Q: What does DFT (PBEsol) give for BiCl6CsRbTl (#216)?
A: The mean electron effective mass is 0.26 m_e.

Q: What does WC give for C2HfSi (#156) ((0001) biaxial strain, ε = -3%)?
A: The mean electron effective mass is 0.95 m_e.